Formula	Space group	Case	Theory	Remark	Result
gaseous WSF2⁻	-	doublet, anion of: difluorosulfidotungsten	PBE0-D3(BJ)//ωB97X-D3(BJ)	-	electronic energy of the quartet relative to the doublet 0.16 eV
Al	Fm-3m	B step (close-packed, with a triangular microfacet) on the (111) surface, unreconstructed, one layer high, from the vicinal (221) surface with terraces 8.2 Å wide	LDA on rescaled PBEsol geometries	the same calculation in r2SCAN+rVV10 missed its lab check	energy to form one repeat length of step edge 260 meV; step energy per unit length 92.2 meV/Å
hydrogenated a-Si containing 10 atomic percent hydrogen (represented by H₁₂Si₁₀₈)	-	reaction Si-H + HF → Si-F + H2 of one molecule with one Si-H bond, at one 1.5 Å bond picked for a low product, with the attacked Si bonded to 1 H and 3 Si, and the leaving H to 1 Si	rev-vdW-DF2 on r2SCAN+rVV10 geometries	barely checked against measurements; a learned potential made the glass; probably about 0.2 eV too low, to judge by coupled cluster on molecules	Ea (from the molecule's lowest state next to the bond) 1.28 eV
aqueous-phase [Cu(C₇H₃NO₄)(H₂O)]−	-	distorted T-shaped, singlet, ligand bound by 1 carboxyl O and 1 ring N; ligand, in any protonation state: dipicolinate	ωB97M-V/SMD//B3LYP-D4 with no outer waters	-	IAO partial charge of Cu 0.73 e; intrinsic atomic orbital charge on the dipicolinate ligand -1.74 e; aqua ligand charge (IAO) 0.01 e; IAO charge on the most positive H 0.428 e
polar orthorhombic (Pca21) HfO₂ with Y on 3.12% of the cation sites and Ta on 3.12% of the cation sites	-	stress-free cell, one SQS of composition Hf₃₀YTaO₆₄, uniform +P to -P reversal, polar ↔ spacer layers	LDA	the same calculation in r2SCAN+rVV10 missed its lab check; another path to the same state is lower; real films switch at far lower fields	forward intrinsic coercive field (maximum-slope estimate from the switching path) 20.3 MV/cm; intrinsic Ec from the steepest slope of the path (backward) 20.8 MV/cm
orthorhombic CaNiGa₂	Cmcm	r²SCAN geometry, a < c < b setting	PBEsol + Boltzmann transport with a constant mean free path	the same calculation in r2SCAN missed its lab check	ordinary RH at 295 K (H ∥ a, low-field limit, negative if electron-like) -0.288 ×10⁻¹⁰ m³/C; weak-field ordinary Hall coefficient at 295 K with the magnetic field along the b axis 2.70 ×10⁻¹⁰ m³/C; ordinary part of the weak-field Hall coefficient at 295 K for H//c (RH < 0 if electron-like) -0.782 ×10⁻¹⁰ m³/C; directional mean of the ordinary Hall coefficient for ωcτ ≪ 1 at 295 K (RH < 0 for electrons) 0.544 ×10⁻¹⁰ m³/C
MeOH adsorbed on bare Si(100), with buckled dimers (p(2×2))	-	molecular adsorbate, areal density 0.85 nm⁻²	ωB97M-V//r2SCAN+rVV10	the same calculation in r2SCAN+rVV10 missed its lab check	E_slab+ads − E_slab − E_ads,free -1.33 eV
Si₀.₅Ge₀.₅(100) 2×1 with a single F bonded to each dimer atom	-	etch step (*Ge)SiF3 + F(g) → *Ge• + SiF4(g) (F• breaking the last Si-Ge back bond, from the Si side; once the site has reacted with 2 F2), starting geometry around one Si atom: Si-F bonds of 1.56, 1.59 and 1.59 Å, Si-Ge bond of 2.36 Å, in a cell of 1.22 nm²	r2SCAN+rVV10	not checked against measurements; its electronic state is in doubt; one random arrangement of the alloy	reaction energy from the separated reactants to the adsorbed products, before desorption -4.87 eV; product desorption energy 0.59 eV
monoclinic hafnium dioxide	P2₁/c	Nb(Hf), charge state +1	r2SCAN	-	distance between Nb and its nearest O neighbour 1.93 Å; Nb–O stretching force constant for the nearest O atom 10.8 eV/Å²; distance between Nb and its 2nd closest neighboring O atom 1.96 Å; k_stretch(Nb–O) for the 2nd closest O atom to Nb 7.8 eV/Å²; separation between niobium and its 3rd closest neighbouring oxygen atom 2.06 Å; Nb–O stretching force constant for the 3rd nearest O atom 4.5 eV/Å²
clean Rh(111) surface	-	Si atom (in SiH; bonded to H, and to 3 Rh of the surface; one of 2 alike) of reacted Si2H6 (split into H2Si2 (on Rh) and 4 × H (on Rh)), adsorption density 1.01 nm⁻²	PBEsol ΔSCF on r2SCAN+rVV10 geometries	its lab check passed, but had no case like this; other products may be lower	Si 2p3/2 binding energy (referenced to the Fermi level, calibrated to one measured line) 99.41 eV
elementary step *NH → *H + *N on the Si-terminated tetragonal WSi₂(112) surface	-	-	RPBE//rev-vdW-DF2	not checked against measurements	surface reaction energy ΔE, each adsorbate in its own cell -0.17 eV
GaN (gallium(III) nitride)	-	Hᵢ-Fᵢ pair, charge +1, spin 1/2, about C1 symmetry, nucleus: Ga with 4 N at 1.89 to 1.94 Å, 1.89 Å from the atom with the most spin	PBEsol on HSE06 geometries	a lower, rearranged state exists	CQ(⁶⁹Ga) 26.0 MHz; atomic spin population (Voronoi partitioning) -0.003 electrons
amorphous InGaZnO_x (In/Ga/Zn molar ratio 2/1/2)	-	O atom (neighbours Zn at 2.00 Å (which has 4 O), Zn at 2.02 Å (4 O), In at 2.18 Å (5 O), In at 2.25 Å (6 O); 2.7 Å from the defect) at an O vacancy (charge 0; the missing O was bonded to 2 Ga and 1 Zn; nearest metals Ga at 1.4 Å, Ga at 1.7 Å, Zn at 2.0 Å, Zn at 3.0 Å and In at 3.2 Å)	HSE06 ΔSCF on r2SCAN geometries	not checked against measurements; a learned potential made the glass	O 1s XPS binding energy shift vs. the mean over O atoms in the defect-free film 0.10 eV
amorphous oxide of In and Zn in the atomic ratio 2:1	-	O atom (bonded to 4 In; 3.36 Å from the defect) at an O vacancy (charge +2; the missing O was bonded to 3 In; nearest metals In at 2.2 Å, In at 2.4 Å, In at 2.6 Å, In at 3.2 Å and Zn at 3.3 Å)	HSE06 on r2SCAN geometries	such values missed their lab check; a learned potential made the glass	C_Q (e²qQ/h) of ¹⁷O 1.03 MHz
amorphous TiO2 with 4.1 OH per nm²	-	HfCl4 adsorbed on a full inhibitor layer of trimethoxy(propyl)silane (bound by Si(nPr)(OMe)3 + H* → SiC5H13O2* + CH4O; 2.0 per nm²), 1.46 nm² cell	r2SCAN+rVV10	it binds more strongly between the inhibitors; one patch of a glass that a learned potential made	shortest Hf–O distance between the molecule and an inhibitor (Hf in the molecule, O in the inhibitor) 2.27 Å; precursor Hf height relative to the top of the undisturbed layer (highest heavy atom) -0.1 Å; total Bader charge of the adsorbed molecule -0.11 e
Pt(CH3)2(CO) adsorbed on Si-terminated PtSi(011) (axes b < a < c)	-	-	rev-vdW-DF2	some starts fell apart, so it may be short-lived	nearest surface Si distance from adsorbate Pt 2.36 Å; d_min(Pt_ads-Pt_surf) 2.89 Å; longest Pt-C bond length in the adsorbate 2.17 Å; adsorbate C–O bond length 1.15 Å
amorphous oxide of Ga and Zn in the atomic ratio 2:1	-	Ga atom (neighbours O at 1.83, 1.84, 1.86 and 1.88 Å; nearest metal Zn at 3.03 Å; 4.47 Å from the defect) at an O vacancy (charge +1; the missing O was bonded to 2 Ga and 1 Zn; nearest metals Ga at 1.6 Å, Zn at 2.0 Å, Ga at 2.5 Å, Zn at 2.9 Å and Ga at 3.1 Å)	LAK on r2SCAN geometries	not checked against measurements; a learned potential made the glass; the isotropic part lacks core polarization; this form is never the stable one in HSE06	Ga-69 isotropic HFCC 86.0 MHz; ⁶⁹Ga hyperfine tensor eigenvalue closest to zero 83.0 MHz; gallium-69 principal hyperfine parameter A of intermediate magnitude 83.0 MHz; principal value of A(⁶⁹Ga) with the largest magnitude 93.0 MHz
substitutional nitrogen impurity (N_O) in an amorphous oxide of In and Ga in the atomic ratio 1:2	-	charge +1, as N bonded to an O, with O bonded to Ga at 1.88 Å, Ga at 2.14 Å, and N bonded to Ga at 1.95 Å, Ga at 1.97 Å, Ga at 2.00 Å	r2SCAN	a learned potential made the glass	r(O–N) 1.531 Å; highest local vibrational mode frequency of the defect (harmonic, frozen host) 812 cm^-1; QTAIM charge of that O atom -0.91 e; QTAIM charge of that N atom -0.95 e
aqueous cleavage of the Si-O bond of Si(OSi(OH)3)(OH)2-OSi(OH)3 (a cluster model of SiO2) by HF with H3O⁺	-	3 additional explicit water molecules, 1 M preassociated etchant, associative pathway	ωB97M-V/SMD//B3LYP-D4	this method missed its lab check	Gibbs free energy barrier at 25 °C (largest rise from the reactants or any preceding minimum) 54.4 kJ/mol; log10 of the Eyring rate constant per bond (s⁻¹) at 25 °C and 1 M preassociated etchant 3.3
the gas-phase dissociative electron attachment e⁻ + Ta(O)H(OiPr)2 → TaH(OiPr)2⁻ + O	-	-	r2SCAN-D4//ωB97X-D3(BJ)	not checked against measurements	Eth (thermochemical, 0 K) 8.34 eV
amorphous oxide of In and Zn in the atomic ratio 1:5	-	Zn atom (bonded to 5 O; 2.51 Å from the defect) at interstitial H (charge +1; as a hydroxyl; nearest metals Zn at 2.4 Å, Zn at 2.5 Å, Zn at 2.6 Å, Zn at 2.6 Å and Zn at 2.7 Å)	r2SCAN	such values missed their lab check; a learned potential made the glass; includes a lasting rearrangement of the glass	⁶⁷Zn C_Q 18.2 MHz; asymmetry parameter η of the electric field gradient tensor 0.33
12.5 cat.% Ce-doped tetragonal HfO₂ (P42/nmc), dopants filling adjacent cation planes in turn normal to the polar-phase b axis	-	Hf₂₈Ce₄O₆₄ supercell, zero stress	LDA	the same calculation in r2SCAN+rVV10 missed its lab check	relative energy with respect to the ferroelectric Pca2_1 phase 35.0 meV per formula unit
wurtzite AlN with Sr on 4.17% of the cation sites and Zr on 4.17% of the cation sites	-	stress-free, one quasi-random Al44Sr2Zr2N48 cell	PBEsol	the same calculation in r2SCAN+rVV10 missed its lab check	squared thickness-mode coupling factor k_t² 9.1 %
clean 2×1 surface of pseudomorphic Si₀.₇₅Ge₀.₂₅(001) with the Si in-plane lattice parameter (in-plane strain −1.0%)	-	reaction GeH4(g) → GeH3* + H* (dissociative adsorption; GeH3 goes to the Ge atom and H to the Si atom) at the two atoms of one dimer (bare Si and bare Ge), 2.36 nm² supercell	transition-state theory on rev-vdW-DF2//r2SCAN+rVV10	r2SCAN+rVV10 missed its lab check on barriers; one random arrangement of the alloy; other bonds change too	log10 r (r in s⁻¹ per free site), from the gas phase at 1 Torr and 400 °C 2.9; log10 r (r in s⁻¹ per free site), from the gas phase at 1 Torr and 600 °C 3.1; log10 r (r in s⁻¹ per free site), from the gas phase at 1 Torr and 800 °C 3.2; log10 r (r in s⁻¹ per free site), from the gas phase at 1 Torr and 1000 °C 3.3; log10 of the surface reaction rate constant in s⁻¹, starting from the adsorbed state, at 400 °C 9.8; log10 of the surface reaction rate constant in s⁻¹, starting from the adsorbed state, at 600 °C 10.5